1. LaInZnSn intermetallic (space group Pmmm, orthorhombic): PET-OMAD-S (machine-learned potential) VRH shear modulus G 32.14 GPa, E_Hill 82.39 GPa, Poisson's ratio νH in the Hill approximation 0.282, polycrystalline longitudinal sound velocity 3.755 km s⁻¹, transverse sound velocity vt of the polycrystalline aggregate 2.070 km s⁻¹, elastic Debye temperature θD 237.3 K
2. HfRuIrAl intermetallic (space group F-43m, cubic), +1% [111] uniaxial strain: DFT-r2SCAN energy relative to the unstrained structure 1.464 meV per atom, uniaxial stress σ (positive in tension) 3.152 GPa
3. KSrBiBr6 (potassium strontium bismuth bromide) (space group P312, trigonal): DFT-HSE06 lowest q = 0 optical phonon frequency ν_opt (minus sign if imaginary) 21.40 cm⁻¹
4. Ti3WPd2 (space group Cmmm): DFT-r2SCAN lowest q = 0 optical phonon frequency ν_opt (minus sign if imaginary) 96.31 cm⁻¹
5. TiS2 (titanium sulfide) (space group P63mc, hexagonal), biaxially strained by +2.4% in the (0001) plane, cell otherwise fixed: OFR2 computed lowest direct band-gap energy E_dir 0.605 eV
6. TaNbAgCl12 (space group P1): r2SCAN+D3(BJ) maximum zone-centre phonon frequency ω_max of the modelled cell 409.9 cm⁻¹, energy relative to the composition-weighted average of Ta2AgCl12 and Nb2AgCl12 in their P-1 forms -0.051 meV per atom
7. YPd2AgGa2 (space group P-3m1): DFT-r2SCAN ρ0 × λ (∥ c) 13.50 10⁻¹⁶ Ω m²
8. La3YO (space group Pm-3m), at 1 GPa: DFT-PBEsol (remark: without LO-TO splitting) highest phonon wavenumber at q = 0 (without LO–TO splitting) 305 cm⁻¹
9. ordered Rb0.5Na0.5Br (space group P4/nmm, tetragonal): DFT-PBEsol (remark: doubtful: the cell is unstable against strain in DFT) C11 -118.7 GPa, C12 151.7 GPa, C13 4.95 GPa, C33 22.01 GPa, C44 2.23 GPa
10. GaO (gallium oxide) (space group I4/mmm, tetragonal): MACE-MPA-0+D3(BJ) (machine-learned potential) cell volume per atom 13.6 Å^3/atom
11. RbSrSb (rubidium strontium antimonide) (space group P4/nmm, tetragonal): WC lowest q = 0 optical phonon frequency ν_opt (minus sign if imaginary) 29.11 cm⁻¹
12. Ti3Mo5 intermetallic (space group Cmmm, orthorhombic): DFT-r2SCAN enthalpy of formation -0.07 eV per atom
13. ZnZr3N4 (space group I4/mmm): DFT-PBEsol computed E_gap 0.00 eV
14. LaIrIn5 intermetallic (space group P4/mmm, tetragonal): DFT-PBEsol basal-plane resistivity due to electron-phonon scattering at 300 K 12.62 micro-ohm cm, phonon contribution to the c-axis resistivity at 300 K 18.75 micro-ohm cm, e-ph coupling constant 0.268, electron MFP at 300 K 12.79 nm
15. Sc3Rh2Zn intermetallic (space group P4/mmm, tetragonal): DFT (LDA) electronic density of states near the Fermi level (within about 0.2 eV) 0.499 states/eV per atom
16. ordered CuS0.25Se0.25Te0.5 (space group P3m1, trigonal), +2% equibiaxial strain in (10-10): DFT-HSE06 cell volume per atom 21.2 Å^3/atom
17. Ti3Mo2WB6 (titanium molybdenum tungsten boride) (space group C2, monoclinic): DFT-r2SCAN computed E_gap 0.00 eV
18. W2IrPt intermetallic (space group I4/mmm, tetragonal): DFT-r2SCAN bulk resistivity × MFP, basal plane 7.611 10⁻¹⁶ Ω m², ρ0 × λ (∥ c) 12.64 10⁻¹⁶ Ω m², relative energy vs. the Pmm2 polymorph 45.76 meV per atom
19. MgAg2SiSe4 (space group I-42m), -1.5% uniaxial strain along [001]: N12-SX computed E_gap 1.91 eV
20. CsCl-type PdMn, +1.2% equibiaxial strain in (001): DFT-PBEsol (remark: not the ground state) lowest q = 0 optical phonon frequency ν_opt (minus sign if imaginary) 203.8 cm⁻¹
21. YScIn2N4 (yttrium scandium indium nitride) (space group Cm, monoclinic): mTASK directional harmonic mean hole mass ⟨1/mh*⟩⁻¹ 0.549 mₑ
22. Ba6ZrSe6S2 (space group I4/mmm): DFT-r2SCAN low-frequency dielectric constant 13.6
23. CuAlSn2O6 (copper aluminum tin oxide) (space group R3, rhombohedral), at 4 GPa: DFT-r2SCAN cell volume per atom 10.6 Å^3/atom
24. TaB2 (tantalum boride) (space group Pmmn, orthorhombic): r2SCAN+SOC enthalpy of formation -0.33 eV per atom; vs lab value: TaB2 (hexagonal, P6/mmm): formation enthalpy -0.752 eV/atom